Simulation summary

[r2SCAN ΔSCF] monoclinic hafnium oxide, Si-N pair (Si(Hf)–N(i)), charge +1, atom: N with 2 O at 1.42 to 1.49 Å, 1 Si at 1.80 Å and 2 Hf at 2.79 to 2.93 Å, part of the defect (remark: such values missed their lab check): ΔE_B(N 1s) relative to N_O (q = -1) = 6.13 eV, initial-state component of the N 1s XPS chemical shift, referenced to nitrogen substituting for oxygen in the -1 charge state = 5.37 eV, final-state component of the N 1s CLS (vs. N_O with q = -1) = 0.76 eV
[PBEsol ΔSCF on r2SCAN+rVV10 geometries] a-Al2O3 (7.2 OH/nm²), N atom (bonded to H and 2 C, and to Al of the surface) of intact adsorbed HNEt2, surface coverage 0.90 nm⁻² (remark: not checked against measurements; one small patch, and a learned potential made the glass; the surface is metastable, as it has a lower form): core-level N 1s binding-energy shift (relative to N bonded to H and 2 C in gaseous HNEt2) = 1.13 eV
[HSE06 ΔSCF] Si3N4-on-silicon system with (001) substrate orientation, N atom (bonded to 4 Si at 1.83 to 1.95 Å; 5.4 Å from the defect's centre; 0.6 Å into the amorphous Si3N4 from the interface) at a Si vacancy with added 2 H (charge +1; spin moment 1 μB; 3.8 Å into the Si from the interface) in a stack (remark: atoms' shifts narrowly missed their lab check; one small model of the interface; the mean of any spin-split line): XPS binding-energy shift of N 1s from the same atom's defect-free value = 1.77 eV
[r2SCAN ΔSCF on r2SCAN+rVV10 geometries] a-SiO2 (4.1 OH/nm²), N atom (in a molecule with no bond to the surface; bonded to H and 2 C; accepting an H bond from O) of intact adsorbed HNMe2, surface coverage 0.69 nm⁻² (remark: not checked against measurements; one small patch, and a learned potential made the glass; the surface is metastable, as it has a lower form; at best metastable, as a reacted form is lower): core-level N 1s binding-energy shift (relative to N bonded to H and 2 C in gaseous HNMe2) = 1.01 eV, initial-state part of the N 1s shift (relative to N bonded to H and 2 C in gaseous HNMe2) = 1.90 eV, final-state (screening) part of the N 1s shift (relative to N bonded to H and 2 C in gaseous HNMe2) = -0.89 eV
[r2SCAN ΔSCF] wurtzite gallium nitride [P6_3mc, no. 186], N-N pair (N(i)–N(i)), charge +2, atom: N with 2 N at 1.29 to 1.37 Å and 1 Ga at 1.93 Å, part of the defect (remark: such values missed their lab check; less sure, as charge may have moved towards the hole): ΔBE(N 1s) vs. defect-free bulk = 4.87 eV, final-state contribution to the N 1s core-level shift relative to the perfect crystal = 0.09 eV
[RPBE ΔSCF on r2SCAN+rVV10 geometries] bare Rh(111) slab, N atom (bonded to O and N, and to Rh of the surface) of intact adsorbed N2O, surface coverage 1.01 nm⁻² (remark: not checked against measurements; at best metastable, as a reacted form is lower): core-level N 1s binding-energy shift (relative to N bonded to N and O in gaseous N2O, after adding the adsorbate-free surface's work function) = -6.37 eV
[PBEsol ΔSCF on r2SCAN+rVV10 geometries] Mo(110), with half a layer of O in threefold hollows (2×1), N atom (in C2H6N; bonded to 2 C, and to 2 Mo of the surface) of reacted HfCp(NMe2)3 (split into C9H17HfN2 (on Mo and O) and C2H6N (on Mo)), coverage 0.89 per nm² (remark: not checked against measurements; other products may be lower): N 1s core-level shift relative to N bonded to 2 C and Hf in gas-phase HfCp(NMe2)3, with the work function of the adsorbate-free surface added = 0.82 eV
[PBEsol ΔSCF on r2SCAN+rVV10 geometries] p(2×2)-O/Ir(111) (0.25 ML, fcc hollow), N atom (bonded to 2 C and Sn; one of 2 alike) of intact adsorbed Sn(NMe2)4, surface coverage 0.98 nm⁻² (remark: not checked against measurements; partly dissociated, with a bond stretched by over 18%): N 1s BE shift vs. N bonded to 2 C and Sn in Sn(NMe2)4(g) (WF of adsorbate-free surface added) = -0.30 eV
[r2SCAN ΔSCF on HSE06 geometries] Si3N4 on polar GaN surfaces, N atom (bonded to 2 Si at 1.74 to 1.75 Å and 1 Ga at 1.92 Å; 3.0 Å from the defect's centre; 1.1 Å into the amorphous Si3N4 from the interface at the Ga face (0001) of GaN) at an N vacancy (charge 0; spin moment 1 μB; 1.4 Å into the GaN from the interface at the Ga face (0001) of GaN) in a stack (remark: atoms' shifts narrowly missed their lab check; one small model of the interface; the mean of any spin-split line; includes this model's interface dipole): N 1s BE shift (reference: mean line position inside defect-free GaN) = -0.23 eV
[r2SCAN ΔSCF on r2SCAN+rVV10 geometries] ZnO(0001) (wurtzite, hydroxylated, 5.6 bridging OH/nm²), N atom (in C6H18N3Sn; bonded to 2 C and Sn, and to Zn of the surface; one of 2 alike) of the adsorbed product of the step O-H* + Sn(NMe2)4 → O-Sn(NMe2)3* + HNMe2, surface coverage 0.92 nm⁻² (remark: not checked against measurements; the slab has an unscreened polarization field; the product may have lower forms): ΔE_B(N 1s) vs. gas-phase Sn[N(CH3)2]4 (N bonded to 2 C and Sn) = -2.27 eV, initial-state contribution to the N 1s core-level shift relative to N bonded to 2 C and Sn in gas-phase Sn(NMe2)4 = -0.96 eV, final-state (screening) part of the N 1s shift (relative to N bonded to 2 C and Sn in gaseous Sn(NMe2)4) = -1.31 eV
[PBEsol ΔSCF on r2SCAN geometries] β-silicon nitride [P6_3/m, no. 176], C-C pair (C(Si)–C(Si)), charge -2, atom: N with 2 Si at 1.62 Å, 2.7 Å from the defect (remark: such values missed their lab check): N 1s binding energy shift with respect to the corresponding site in the pristine bulk = -3.25 eV, ΔE_B(N 1s) relative to the perfect-crystal N site average = -3.15 eV
[r2SCAN ΔSCF on r2SCAN+rVV10 geometries] NiAl(110) (clean surface), N atom (bonded to 2 C and Si, and to Al of the surface) of intact adsorbed SiH3(NEt2), surface coverage 1.08 nm⁻² (remark: not checked against measurements): core-level N 1s binding-energy shift (relative to N bonded to 2 C and Si in gaseous SiH3(NEt2), after adding the adsorbate-free surface's work function) = -0.09 eV, initial-state part of the N 1s shift (relative to N bonded to 2 C and Si in gaseous SiH3(NEt2), after adding the adsorbate-free surface's work function) = 2.43 eV, final-state (screening) part of the N 1s shift (relative to N bonded to 2 C and Si in gaseous SiH3(NEt2), after adding the adsorbate-free surface's work function) = -2.52 eV
[r2SCAN ΔSCF on r2SCAN+rVV10 geometries] AlN(10-10) (clean surface), N atom (in C6H18HfN3; bonded to 2 C and Hf) of the adsorbed product of the step Hf(NMe2)4 → Hf(NMe2)3* + NMe2*, surface coverage 1.08 nm⁻² (remark: not checked against measurements; the product may have lower forms): N 1s core-electron binding energy shift (ΔCEBE) relative to N coordinated by 2 C and one Hf in the free TDMAH molecule = 0.01 eV, N 1s core-level shift in the initial-state approximation, referenced to N bonded to 2 C and Hf in gas-phase Hf[N(CH3)2]4 = 1.10 eV, part of the N 1s core-level shift arising from screening of the core hole, referenced to N bonded to 2 C and Hf in tetrakis(dimethylamino)hafnium vapor = -1.09 eV
[r2SCAN ΔSCF on r2SCAN+rVV10 geometries] bare (100)-oriented silicon surface with asymmetric dimers in a primitive (2×2) pattern, N atom (in C8H24N4Ta; bonded to 2 C and Ta, and to Si of the surface) of reacted Ta(NMe2)5 (split into C6H18N3Ta (on Si) and 2 × C2H6N (on Si)), surface coverage 0.85 nm⁻² (remark: not checked against measurements; other products may be lower): core-level N 1s binding-energy shift (relative to N bonded to 2 C and Ta in gaseous Ta(NMe2)5, the mean over its unlike such atoms) = 1.24 eV, initial-state part of the N 1s shift (relative to N bonded to 2 C and Ta in gaseous Ta(NMe2)5, the mean over its unlike such atoms) = 2.78 eV, final-state (screening) part of the N 1s shift (relative to N bonded to 2 C and Ta in gaseous Ta(NMe2)5, the mean over its unlike such atoms) = -1.54 eV
[r2SCAN ΔSCF on r2SCAN+rVV10 geometries] bare MgO(100), N atom (bonded to 2 C and Zr, and to Mg of the surface; one of 3 alike) of intact adsorbed ZrCp(NMe2)3, coverage 0.71 per nm² (remark: not checked against measurements; a bond of the surface opens): N 1s binding energy shift with respect to N bound to 2 C and one Zr in gas-phase CpZr(NMe2)3 = -0.59 eV, initial-state part of the N 1s shift (relative to N bonded to 2 C and Zr in gaseous ZrCp(NMe2)3) = 0.16 eV, final-state (screening) part of the N 1s shift (relative to N bonded to 2 C and Zr in gaseous ZrCp(NMe2)3) = -0.75 eV
[HSE06 ΔSCF on r2SCAN+rVV10 geometries] a-InGaZnO4 (6.9 OH/nm²), N atom (bonded to 2 C and Sn, and to Ga of the surface; one of 2 alike) of intact adsorbed Sn(NMe2)4, surface coverage 0.86 nm⁻² (remark: not checked against measurements; one small patch, and a learned potential made the glass; the surface is metastable, as it has a lower form; at best metastable, as a reacted form is lower): ΔE_B(N 1s) vs. gas-phase Sn[N(CH3)2]4 (N bonded to 2 C and Sn) = 0.50 eV
[HSE06 ΔSCF on r2SCAN geometries] hexagonal lanthanum oxide, N-H pair (N(O)–H(i)), charge 0, on the O site with 6 La at 2.73 Å, atom: N with 1 H at 1.02 Å, 6 La at 2.68 to 2.88 Å and 6 O at 3.11 to 3.18 Å, part of the defect (remark: such values missed their lab check): ΔE_B(N 1s) relative to N_O (q = -1) = 1.64 eV
[RPBE ΔSCF on r2SCAN+rVV10 geometries] RuAl(110) (clean surface), N atom (bonded to 2 C and Hf, and to Ru of the surface; one of 2 alike) of intact adsorbed HfCp(NMe2)3, surface coverage 1.00 nm⁻² (remark: not checked against measurements; partly dissociated, with a bond stretched by over 18%; at best metastable, as a reacted form is lower): N 1s core-level shift relative to N bonded to 2 C and Hf in gas-phase HfCp(NMe2)3, with the work function of the adsorbate-free surface added = 0.22 eV
[PBEsol ΔSCF on r2SCAN+rVV10 geometries] bare W(110), N atom (in C2H6N; bonded to 2 C, and to 2 W of the surface) of the adsorbed product of the step Ti(NMe2)4 → Ti(NMe2)3* + NMe2*, coverage 0.88 per nm² (remark: not checked against measurements; the product may have lower forms): XPS chemical shift of N 1s relative to nitrogen bonded to 2 C and Ti in gaseous tetrakis(dimethylamido)titanium, corrected by adding the adsorbate-free substrate's work function = 0.75 eV
[HSE06 ΔSCF on r2SCAN+rVV10 geometries] adsorbate-free (100) surface of Si0.5Ge0.5 with p(2×2)-ordered tilted dimers, N atom (in C2H6N; bonded to 2 C, and to Si of the surface) of reacted SiMe2(NMe2)2 (split into C4H12NSi (on Ge and Si) and C2H6N (on Si)), surface coverage 0.82 nm⁻² (remark: not checked against measurements; one random arrangement of the alloy; other products may be lower): nitrogen 1s core-level shift (CLS) vs. the N atom with 2 C and one Si as nearest neighbours in the free SiMe2(NMe2)2 molecule = -0.52 eV
[PBEsol ΔSCF on r2SCAN geometries] monoclinic zirconia, N-Si pair (N(O)–Si(Zr)), charge -1, on the O site with 4 Zr at 2.15 to 2.27 Å, atom: N with 1 Si at 1.75 Å and 3 Zr at 2.25 to 2.34 Å, part of the defect (remark: such values missed their lab check): ΔE_B(N 1s) relative to N_O (q = -1) = 0.53 eV
[HSE06 ΔSCF] SiO2 on Si3N4, N atom (bonded to 3 Si at 1.68 to 1.76 Å; 3.8 Å from the defect's centre; 3.7 Å into the amorphous Si3N4 from the interface) at a Si dangling bond (backed by two N and one O) (charge -1; 0.2 Å into the amorphous Si3N4 from the interface) in a stack (remark: atoms' shifts narrowly missed their lab check; one small model of the interface): XPS binding-energy shift of N 1s from the same atom's defect-free value = -0.83 eV
[HSE06 ΔSCF on r2SCAN+rVV10 geometries] bare GaAs(110), N atom (in C6H18HfN3; bonded to 2 C and Hf, and to Ga of the surface) of the adsorbed product of the step Hf(NMe2)4 → Hf(NMe2)3* + NMe2*, coverage 0.74 per nm² (remark: not checked against measurements; the product may have lower forms): N 1s core-electron binding energy shift (ΔCEBE) relative to N coordinated by 2 C and one Hf in the free TDMAH molecule = 0.92 eV
[HSE06 ΔSCF] Al2O3 on (0001) GaN, N atom (bonded to 4 Ga at 1.94 to 1.97 Å; 1.5 Å into the GaN from the interface at the Ga face (0001) of GaN) in a stack (remark: atoms' shifts narrowly missed their lab check; one small model of the interface; the glass has partly ordered): N 1s core-level shift with respect to the mean binding energy in the GaN interior = 0.03 eV
[PBEsol ΔSCF on r2SCAN+rVV10 geometries] bare Cu(111) slab, N atom (bonded to 2 H and C, and to Cu of the surface) of intact adsorbed aniline, surface coverage 1.14 nm⁻² (remark: not checked against measurements): core-level N 1s binding-energy shift (relative to N bonded to 2 H and C in gaseous aniline, after adding the adsorbate-free surface's work function) = -0.21 eV
[PBEsol ΔSCF on r2SCAN+rVV10 geometries] (0001) face of ruthenium with 25% of its hcp hollows filled by oxygen in a 2×2 superstructure, N atom (in C2H6NSi; bonded to 2 C and Si) of reacted SiH3(NMe2) (split into C2H7NSi (on Ru) and 2 × H (on Ru)), surface coverage 0.99 nm⁻² (remark: not checked against measurements; other products may be lower): core-level N 1s binding-energy shift (relative to N bonded to 2 C and Si in gaseous SiH3(NMe2), after adding the adsorbate-free surface's work function) = -0.45 eV
[r2SCAN ΔSCF] c-boron nitride, Si-vacancy pair (Si(B)–Vac(N)), charge -2, atom: N with 3 B at 1.52 to 1.53 Å and 1 Si at 2.04 Å, 2.0 Å from the defect (remark: such values missed their lab check): ΔBE(N 1s) vs. defect-free bulk = -2.36 eV, initial-state contribution to the N 1s core-level shift relative to the perfect crystal = -2.22 eV, final-state contribution to the N 1s core-level shift relative to the perfect crystal = -0.14 eV
[PBEsol ΔSCF on r2SCAN geometries] cassiterite (tin dioxide), N-H pair (N(O)–H(i)), charge 0, atom: N with 1 H at 1.03 Å, 3 Sn at 2.10 to 2.12 Å and 1 O at 2.69 Å, part of the defect (remark: such values missed their lab check): ΔE_B(N 1s) relative to N_O (q = -1) = 2.04 eV
[r2SCAN ΔSCF on HSE06 geometries] Si3N4 on the polar faces of Al0.25Ga0.75N, N atom (bonded to 1 Si at 1.88 Å, 1 Al at 1.89 Å and 2 Ga at 1.98 to 2.04 Å; 5.2 Å from the defect's centre; 0.7 Å into the Al0.25Ga0.75N from the interface at the N face (000-1) of Al0.25Ga0.75N) at an N vacancy (charge -1; 1.8 Å into the amorphous Si3N4 from the interface at the N face (000-1) of Al0.25Ga0.75N) in a stack (remark: atoms' shifts narrowly missed their lab check; one small model of the interface): XPS binding-energy shift of N 1s from the same atom's defect-free value = 1.64 eV
[PBEsol ΔSCF on r2SCAN geometries] HfZrO4 (HZO) [Pc, no. 7], N-vacancy pair (N(O)–Vac(O)), polar orthorhombic phase, Hf and Zr in alternate (001) planes, charge +1, on the O site with 2 Hf at 2.04 to 2.13 Å and 1 Zr at 2.17 Å and the O site with 2 Hf at 2.13 to 2.25 Å and 2 Zr at 2.13 to 2.26 Å, atom: N with 2 Hf at 2.06 to 2.26 Å, 2 Zr at 2.13 to 2.23 Å and 3 O at 2.59 to 2.67 Å, part of the defect (remark: such values missed their lab check): ΔE_B(N 1s) relative to N_O (q = -1) = 0.64 eV
[PBEsol ΔSCF on r2SCAN+rVV10 geometries] bare CoSi2(111), ending in a Si-Co-Si trilayer, N atom (bonded to 2 H and N) of intact adsorbed N2H4, coverage 0.91 per nm² (remark: not checked against measurements): N 1s binding energy shift with respect to N bound to 2 H and another N in gaseous N2H4 (adsorbate-free surface's work function added) = -1.00 eV
[PBEsol ΔSCF on r2SCAN geometries] 4H-silicon carbide, N interstitial (N(i)), 4H polytype, charge +1, on the C site with 4 Si at 1.88 to 1.90 Å, atom: N with 1 C at 1.33 Å and 2 Si at 1.73 to 1.77 Å, part of the defect (remark: such values missed their lab check; less sure, as charge may have moved towards the hole): ΔE_B(N 1s) relative to N_C (q = +1) = -0.95 eV